Computed values

low-density non-crystalline InGaZnO4 (mass density 4.75 g/cm³), O atom (bonded to 2 Ga and 1 Zn at 1.82 to 2.00 Å), undefected host, quenched structure no. 8; HSE06 on r2SCAN geometries (remark: such values missed their lab check; a learned potential made the glass); ¹⁷O quadrupolar coupling constant C_Q: 5.12 MHz